Computed values

PBEsol gives InW₃ in Fm3̄m a formation energy of 0.57 eV per atom. r²SCAN gives TiNbMoAl in F-43m a formation energy of -0.29 eV per atom. vdW-DF predicts that LaNbS₄ in C2/c (remark: doubtful: it includes the strain energy of another functional's geometry) has a formation energy of -1.62 eV per atom. PBEsol gives PdPtGe in I4̄m2 a formation energy of -0.45 eV per atom. PBEsol gives half-Heusler TiPtGe in F-43m a formation energy of -0.90 eV per atom. PBEsol gives ordered Rb₀.₇₅K₀.₂₅F in Pm3̄m a formation energy of -2.68 eV per atom. r²SCAN gives PdNiSn₂ in P3̄m1 a formation energy of -0.35 eV per atom. PBEsol gives TiSiC₂ in R3m a formation energy of -0.09 eV per atom.